| Crystal | Symmetry | Theory | Result |
|---|---|---|---|
| AlAgMg | Pnma, orthorhombic | r2SCAN meta-GGA | 4d orbital population per Ag atom (occupied states) 9.8; silver 4d band centre (filled states only, Fermi level at zero) -5.89 eV; 3p orbital population per Al atom (occupied states) 3.0; aluminum 3p band centre (filled states only, Fermi level at zero) -3.15 eV |
| InAg5Sr12 | Immm, orthorhombic | r2SCAN meta-GGA | 4d orbital population per Ag atom (occupied states) 9.9; silver 4d band centre (filled states only, Fermi level at zero) -4.99 eV; 5s orbital population per In atom (occupied states) 1.7; indium 5s band centre (filled states only, Fermi level at zero) -4.83 eV; 5p orbital population per In atom (occupied states) 3.8; indium 5p band centre (filled states only, Fermi level at zero) -0.81 eV |
| Ca2CoF7 | Pnma | r2SCAN+U | 3d orbital population per Co atom (occupied states) 6.6; normalized first moment of the occupied Co 3d projected density of states about the VBM -4.11 eV; 2p orbital population per F atom (occupied states) 5.7; normalized first moment of the occupied F 2p projected density of states about the VBM -1.80 eV |
| Sr3B2N4 | Pm-3m, cubic | r2SCAN meta-GGA | 2p orbital population per B atom (occupied states) 1.5; normalized first moment of the occupied B 2p projected density of states about the VBM -3.05 eV; 2p orbital population per N atom (occupied states) 4.4; normalized first moment of the occupied N 2p projected density of states about the VBM -2.14 eV |
| Y2Ti4O11 | C2/c | r2SCAN meta-GGA | 4d orbital population per Y atom (occupied states) 1.1; normalized first moment of the occupied Y 4d projected density of states about the VBM -2.52 eV; 3d orbital population per Ti atom (occupied states) 2.0; normalized first moment of the occupied Ti 3d projected density of states about the VBM -2.80 eV; 2p orbital population per O atom (occupied states) 4.9; normalized first moment of the occupied O 2p projected density of states about the VBM -1.96 eV |
| C18H16BrNO2 | P-1 | r2SCAN+rVV10 | 2p orbital population per N atom (occupied states) 3.9; normalized first moment of the occupied N 2p projected density of states about the VBM -7.19 eV; 4p orbital population per Br atom (occupied states) 5.0; normalized first moment of the occupied Br 4p projected density of states about the VBM -2.77 eV |
| AgPd6Ca5 | Immm, orthorhombic | r2SCAN meta-GGA | 4d orbital population per Pd atom (occupied states) 9.7; palladium 4d band centre (filled states only, Fermi level at zero) -2.69 eV; 4d orbital population per Ag atom (occupied states) 9.9; silver 4d band centre (filled states only, Fermi level at zero) -4.57 eV |
| RuLiCsF6 | P312, trigonal | r2SCAN meta-GGA | 5p orbital population per Cs atom (occupied states) 6.0; normalized first moment of the occupied Cs 5p projected density of states about the VBM -7.18 eV; 4d orbital population per Ru atom (occupied states) 5.6; normalized first moment of the occupied Ru 4d projected density of states about the VBM -4.06 eV; 2p orbital population per F atom (occupied states) 5.6; normalized first moment of the occupied F 2p projected density of states about the VBM -4.80 eV |
| Ti4CoSn | P4/mcc | r2SCAN meta-GGA | 3d orbital population per Ti atom (occupied states) 2.9; titanium 3d band centre (filled states only, Fermi level at zero) -1.37 eV; 3d orbital population per Co atom (occupied states) 7.9; cobalt 3d band centre (filled states only, Fermi level at zero) -2.38 eV; 5s orbital population per Sn atom (occupied states) 1.3; tin 5s band centre (filled states only, Fermi level at zero) -8.20 eV |
| SnAg3Mg3 | P6_3/m, hexagonal | r2SCAN meta-GGA | 4d orbital population per Ag atom (occupied states) 9.9; silver 4d band centre (filled states only, Fermi level at zero) -5.21 eV; 5s orbital population per Sn atom (occupied states) 1.8; tin 5s band centre (filled states only, Fermi level at zero) -7.77 eV; 5p orbital population per Sn atom (occupied states) 4.0; tin 5p band centre (filled states only, Fermi level at zero) -3.15 eV |
| MoTl2LiF6 | Fm-3m, cubic | r2SCAN+U | 2p orbital population per F atom (occupied states) 5.6; normalized first moment of the occupied F 2p projected density of states about the VBM -4.05 eV |
| Pt12FeY3 | P4/mmm, tetragonal | r2SCAN meta-GGA | 4d orbital population per Y atom (occupied states) 2.2; yttrium 4d band centre (filled states only, Fermi level at zero) -3.39 eV; 3d orbital population per Fe atom (occupied states) 6.3; iron 3d band centre (filled states only, Fermi level at zero) -4.26 eV; 5d orbital population per Pt atom (occupied states) 9.0; platinum 5d band centre (filled states only, Fermi level at zero) -3.16 eV |